Computed values

compound & symmetry & system & functional & remark & result \\
\hline
HgCd2TeSe2 & Cmc21 & - & HSE06 & - & computed band gap E$_{g}$ 1.00 eV \\
cubic Cu3 I1 O4 & Fm$\bar{3}$m & - & r2SCAN & - & highest magnetic moment on any atom 0.58 μB; magnetisation μ$_{0M}$ 0.00 T; energy advantage of parallel spin alignment over the best alternative arrangement -57 meV per magnetic atom \\
orthorhombic B2 Ni1 Sc1 & Pnma & - & r2SCAN & - & mass per unit volume 5.05 g/cm³; energy relative to competing phases 34 meV atom⁻¹; cohesive energy of the solid 5.96 eV atom⁻¹; density of states at the Fermi level 0.35 per eV per atom \\
cubic Al2 Mn3 O12 Si3 & Ia$\bar{3}$d & - & r²SCAN+U & - & computed smallest direct gap 4.45 eV \\
monoclinic Mo1 O2 V1 & Pc & - & r²SCAN+U+rVV10 & - & mass per unit volume 5.96 g/cm³; energy relative to competing phases 237 meV atom⁻¹ \\
monoclinic ordered GeSe$_{0.8}$S$_{0.2}$ & C2/m & - & HSE06 & - & computed smallest direct gap 0.15 eV; computed E$_{g}$ (with SOC) 0.13 eV \\
orthorhombic N2 W1 Y1 & Pnma & - & r2SCAN & - & mass per unit volume 10.43 g/cm³; cohesive energy of the solid 6.67 eV atom⁻¹; density of states at the Fermi level 0.06 per eV per atom \\
ZnAlON & Pmc21 & - & the study of doping limits (r²SCAN, against HSE06's band edges) & - & p-type pinning energy relative to the VBM 1.59 eV \\
rhombohedral Ga1 Sn1 Te1 & R$\bar{3}$m & - & r²SCAN+rVV10 & - & bulk modulus K 29 GPa \\
In2SnO5 & Cmc21 & - & HSE06 & - & computed band gap E$_{g}$ 2.75 eV \\
rhombohedral N8 Y5 Zr3 & R$\bar{3}$m & - & r2SCAN & - & modulus of rigidity 150 GPa; tensile modulus 361 GPa \\
PbMgO3 & R-3 & - & r2SCAN & - & mass per unit volume 7.61 g/cm³; energy relative to competing phases 21 meV atom⁻¹; cohesive energy of the solid 4.38 eV atom⁻¹ \\
CaCN2 & R-3m & - & r2SCAN & - & self-trapped hole (STH) level above E$_{v}$ 0.87 eV; self-trapped hole (STH) binding energy 0.16 eV \\
monoclinic Ag2 Cd1 S3 Se1 Sn1 & Pc & (010)-oriented surface & r2SCAN & - & ionisation energy 5.82 eV \\
MgTi4N5 & Immm & element: N & r²SCAN, harmonic & - & 1D u$_{rms}$(N) at 298 K (r2SCAN) 0.057 Å \\
tetragonal ordered CdTe$_{0.2}$Se$_{0.8}$ & I$\bar{4}$ & $\mathrm{V_{Cd}}$[0] defect & r²SCAN+rVV10 & - & M$_{tot}$(with vacancy) − M$_{tot}$(pristine) 0.00 μB \\
tetragonal Os3 Si1 & P4/mmm & - & r2SCAN & - & computed band gap E$_{g}$ 0.00 eV \\
hexagonal Be1 Na1 Sb1 & P6$_{3}$/mmc & - & r²SCANh & - & magnetization M 0.00 μB per atom \\
K3Eu(PO4)2 & P21/m & - & r2SCAN & - & mass per unit volume 3.84 g/cm³; energy relative to competing phases -57 meV atom⁻¹; cohesive energy of the solid 5.14 eV atom⁻¹ \\
BiMg7Ta16O48 & Fmmm & - & HSE06 & - & formation energy from the elements -2.88 eV atom⁻¹ \\
monoclinic Cl1 Ho1 O3 Ti1 & C2/m & ion: O, by: vacancy, directions: 1 & a learned potential (on structures that it relaxed and DFT didn't) & - & MLIP migration energy for vacancy-mediated O diffusion along the most favorable pathway 0.41 eV \\
cubic samarium pyrosilicate & Fd$\bar{3}$m & - & r2SCAN & 4f moments left out & magnetization M 0.00 μB per atom \\
monoclinic Pt3 Si1 Y4 & Pm & - & r2SCAN & - & modulus of rigidity 39 GPa; tensile modulus 104 GPa \\
hexagonal Ir3 Y5 & P6$_{3}$/mcm & - & r2SCAN & - & formation energy from the elements -0.78 eV atom⁻¹ \\
perovskite ThTaN$_{3}$ & - & (110)-oriented surface & r²SCAN+rVV10 & perhaps lowered by a distortion & surface energy γ 2.21 J m-2 \\
zircon-type tantalum orthoborate & - & - & HSE06 & - & ε$_{s}$ 13.5 \\
cubic Hf4 Ni1 Rh1 & F$\bar{4}$3m & compare: elements & LDA & - & volume in the local-density approximation 17.62 Å³/atom; LDA formation energy -0.474 eV atom⁻¹ \\
triclinic Mo2 Ru1 Se4 & P$\bar{1}$ & - & r²SCAN+rVV10 & - & cell volume per atom 21.2 Å³/atom \\
monoclinic C3 Nb2 Ta1 & C2/m & - & r²SCAN, for its lowest face & - & E$_{surf}$ 1.61 J m-2; workfunction ϕ 3.61 eV \\
Sr2Cu(BO3)2 & P21/c & - & r²SCAN+U & - & modulus of rigidity 33 GPa; tensile modulus 88 GPa \\
TiSi2-type titanium digermanide & - & - & r2SCAN & - & formation energy from the elements -0.40 eV atom⁻¹ \\
GaZr4N3 & P63/mmc & interstitial Cd & r2SCAN & with one Ga atom pushed out of its site & volume change on inserting one Cd atom 13.4 Å^3 \\